We ran PBEsol ΔSCF on r2SCAN geometries on a Ta atom (bonded to 1 C at 1.95 Å and 4 N at 2.05 to 2.70 Å; bonded to the added C; 0.3 Å outside the electrode's outer plane) at C on O's site (2.2 Å into the monoclinic HfO2(001) from the electrode's outer plane) in a stack of TaN(001)/monoclinic HfO₂(001)/TaN(001) (remark: atoms' shifts narrowly missed their lab check; one small model of the interface; the stack has a lower, rebuilt form) and found that its Ta 4f CLS vs. the same atom with the defect absent is -0.53 eV, its initial-state contribution to the Ta 4f core-level shift relative to the same atom without the defect is -0.69 eV and its Ta 4f ΔBE, final-state part (with defect minus without, same atom) is 0.16 eV. We ran r2SCAN+rVV10 on the etch step (*O)2SiF2 + HF(g) + NH3(g) → (*O)SiF3 + *OH + NH3(g) (HF breaking the Si-O back bond, with NH3 as the proton's relay; once the site has reacted with 2 HF) on dehydroxylated α-quartz SiO₂(0001) with siloxane bridges (1.44 nm² cell) (remark: this method missed its lab check on barriers; a barrierless path may exist; a higher saddle may lie on the way; the saddle covers only a later part of the step) and found that its energy barrier measured from the path's initial state is 0.32 eV and its TS energy relative to isolated reactants is -1.16 eV. We ran ωB97M-V/SMD//B3LYP-D4 on the breaking of the Ga-N bond in a cluster model of GaN, Ga(OH)₂(H₂O)-NHGa(OH)₂(H₂O), by HF with H₃O⁺ participation in the aqueous phase (3 further explicit waters, etchant at 1 mol/L, its parts already together, a path on which the metal first binds the new group) (remark: this method missed its lab check; includes the metal's uptake of water; the metal may hold too few waters; forms with a further bridge, which can be much lower, were left out) and found that its electronic energy of the pre-reaction complex with respect to the separated reactants is -147.0 kJ/mol, its ΔE_elec of TS1 (Ga-F formation) vs. separated reactants is -123.3 kJ/mol and its Eel(product complex) − Eel(separated reactants) is -181.8 kJ/mol. We ran LAK on r2SCAN geometries on an O atom (bonded to 1 In and 3 Zn at 1.98 to 2.12 Å) in amorphous mixed oxide of indium, gallium and zinc in the atomic proportions 1:1:4 (defect-free, quenched sample 5) (remark: such values missed their lab check; a learned potential made the glass) and found that its ¹⁷O quadrupole coupling C_Q (eQV_zz/h) is -1.91 MHz.